DFT results

r²SCAN run on In3MgSr in I-4m2, #119 finished: dω/dP of the highest-frequency phonon = 8.1 cm-1/GPa, mode gamma of the highest-energy phonon = 1.67, minimum of −∂ln ω_i/∂ln V over modes with ω_i ≥ 50 cm-1 = 1.3, K_0 = 42 GPa
r²SCAN+rVV10 run on Ba4RbSb3O in I4/mcm, #140 finished: dω/dP of the highest-frequency phonon = 4.0 cm-1/GPa, mode gamma of the highest-energy phonon = 0.38, minimum of −∂ln ω_i/∂ln V over modes with ω_i ≥ 50 cm-1 = 0.1, K_0 = 28 GPa
r²SCAN run on ε-Co3N finished: dω/dP of the highest-frequency phonon = 3.7 cm-1/GPa, mode gamma of the highest-energy phonon = 1.26, minimum of −∂ln ω_i/∂ln V over modes with ω_i ≥ 50 cm-1 = 0.49, K_0 = 202 GPa
r²SCAN run on YMg2Ni9 in R-3m finished: dω/dP of the highest-frequency phonon = 4.9 cm-1/GPa, mode gamma of the highest-energy phonon = 2.14, minimum of −∂ln ω_i/∂ln V over modes with ω_i ≥ 50 cm-1 = -0.1, K_0 = 148 GPa